Simulation summary

According to r²SCAN on r²SCAN+rVV10 geometries, a surface N atom (bonded to Si, and to Ta of the adsorbate; accepting an H bond from N; level with the adsorbate-free surface's top heavy atom) beside the adsorbed product of the step N-H* + TaCl5 → N-TaCl4* + HCl on β-Si3N4(0001) termination carrying 6.0 NH2 + 6.0 NH per nm² (coverage 0.67 per nm²) (remark: the product may have lower forms) has a Bader charge of N (ground state) of -1.62 e and a Bader charge of N (with the core hole, counting its charge) of -1.33 e.